Calculated properties

1. In4PAs3 [Pmm2], (001) plane strained biaxially by +3.6%, remaining dimensions unchanged: PET-OMat-S (machine-learned potential) minimum optical phonon frequency ω_min at the Γ point (imaginary modes negative) 52.52 cm^-1
2. hexagonal La2O3 [P-3m1], +3% uniaxial strain along [11-20]: PBEsol minimum optical phonon frequency ω_min at the Γ point (imaginary modes negative) 103.6 cm^-1
3. CdSnSTe [R3m]: PET-OMat-S (machine-learned potential) minimum optical phonon frequency ω_min at the Γ point (imaginary modes negative) 58.18 cm^-1
4. ScGaGeSiO7 [P1], -3% biaxial strain in the (001) plane: PBEsol minimum optical phonon frequency ω_min at the Γ point (imaginary modes negative) 115.2 cm^-1, mean clamped-ion dielectric constant 3.770, directionally averaged long-wavelength refractive index 1.942
5. Al2NP [R3m]: PBEsol minimum optical phonon frequency ω_min at the Γ point (imaginary modes negative) 147.6 cm^-1
6. Cd2NF [P-3m1]: PET-MAD-S 1.6 (machine-learned potential) minimum optical phonon frequency ω_min at the Γ point (imaginary modes negative) -125.7 cm^-1
7. SiGe [P3m1], biaxially strained by +1% in the (0001) plane: GFN1-xTB (tight binding) minimum optical phonon frequency ω_min at the Γ point (imaginary modes negative) 50.13 cm^-1
8. Ge2OF5 [C2/m]: LDA minimum optical phonon frequency ω_min at the Γ point (imaginary modes negative) 41.99 cm^-1
9. hafnium zirconium sulfide HfZr4S10 [R-3m]: MACE-MPA-0 (machine-learned potential) minimum optical phonon frequency ω_min at the Γ point (imaginary modes negative) 37.54 cm^-1
10. Pb2SeTe [R-3m]: AM05 minimum optical phonon frequency ω_min at the Γ point (imaginary modes negative) 43.76 cm^-1
11. theta-CuGa2: PBEsol minimum optical phonon frequency ω_min at the Γ point (imaginary modes negative) 73.16 cm^-1
12. B1 scandium nitride, uniaxial strain ∥ [001]: +1.5%: PET-MAD-S 1.6 (machine-learned potential) minimum optical phonon frequency ω_min at the Γ point (imaginary modes negative) 318.1 cm^-1
13. TiSiC2 [P63mc]: PBEsol minimum optical phonon frequency ω_min at the Γ point (imaginary modes negative) 103.0 cm^-1
14. strontium scandium tantalum oxide Sr2ScTaO6 [C2/c], biaxially strained by +1% in the (001) plane: PBEsol minimum optical phonon frequency ω_min at the Γ point (imaginary modes negative) -54.39 cm^-1
15. hexagonal diamond Sn [P63/mmc]: PBE minimum optical phonon frequency ω_min at the Γ point (imaginary modes negative) 24.60 cm^-1
16. Lu2GaAlO6 [R3]: SevenNet-0+D3(BJ) (machine-learned potential) minimum optical phonon frequency ω_min at the Γ point (imaginary modes negative) 135.3 cm^-1
17. Ti-W compound TiW [Cmmm]: r2SCAN minimum optical phonon frequency ω_min at the Γ point (imaginary modes negative) 149.3 cm^-1
18. manganese nickel vanadium oxide MnNiV2O7 [C2]: SevenNet-l3i5 (machine-learned potential) (remark: not the ground state) minimum optical phonon frequency ω_min at the Γ point (imaginary modes negative) 88.38 cm^-1
19. Ge2SSe [R-3m]: PBE minimum optical phonon frequency ω_min at the Γ point (imaginary modes negative) -107.8 cm^-1
20. In5BN6 [P31m]: GFN1-xTB (tight binding) minimum optical phonon frequency ω_min at the Γ point (imaginary modes negative) 80.75 cm^-1
21. Ni3In2PBr [R3m]: PET-OMat-S (machine-learned potential) minimum optical phonon frequency ω_min at the Γ point (imaginary modes negative) 79.45 cm^-1
22. Zn4S3Te [Cm]: PBE minimum optical phonon frequency ω_min at the Γ point (imaginary modes negative) 49.97 cm^-1
23. Cd2STe [P-4m2]: PBEsol minimum optical phonon frequency ω_min at the Γ point (imaginary modes negative) 41.96 cm^-1
24. strontium bismuth niobium oxide Sr2BiNbO6 [P4/mmm]: SevenNet-0 (machine-learned potential) minimum optical phonon frequency ω_min at the Γ point (imaginary modes negative) -197.1 cm^-1
25. vanadium platinum silicide VPtSi [P-62m]: PET-OMat-S (machine-learned potential) (remark: not the ground state) minimum optical phonon frequency ω_min at the Γ point (imaginary modes negative) 91.75 cm^-1
26. YScAlN3 [Imm2]: PET-OMAD-S (machine-learned potential) minimum optical phonon frequency ω_min at the Γ point (imaginary modes negative) -212.7 cm^-1
27. antifluorite Mg2Ge [Fm-3m], on the lattice of Mg2Si: r2SCAN minimum optical phonon frequency ω_min at the Γ point (imaginary modes negative) 227.9 cm^-1
28. magnesium cadmium zinc sulfide MgCd2ZnS4 [P3m1]: PBEsol minimum optical phonon frequency ω_min at the Γ point (imaginary modes negative) 34.30 cm^-1, mean clamped-ion dielectric constant 5.613, directionally averaged long-wavelength refractive index 2.369
29. magnesium zinc oxide MgZnO2 [Pmn2_1], -2.4% axial strain along [001] at fixed cross-section: PBE minimum optical phonon frequency ω_min at the Γ point (imaginary modes negative) 74.29 cm^-1
30. ZrGe2SiO8 [Cmmm], (001) plane strained biaxially by +1.6%, remaining dimensions unchanged: PBEsol minimum optical phonon frequency ω_min at the Γ point (imaginary modes negative) 34.33 cm^-1, mean clamped-ion dielectric constant 4.607, directionally averaged long-wavelength refractive index 2.147
31. barium copper sulfide BaCu2S2 [I4/mmm]: PBE+D3 minimum optical phonon frequency ω_min at the Γ point (imaginary modes negative) 79.52 cm^-1
32. scandium gallium magnesium oxide ScGaMgO4 [R3m]: MACE-MPA-0 (machine-learned potential) minimum optical phonon frequency ω_min at the Γ point (imaginary modes negative) 113.6 cm^-1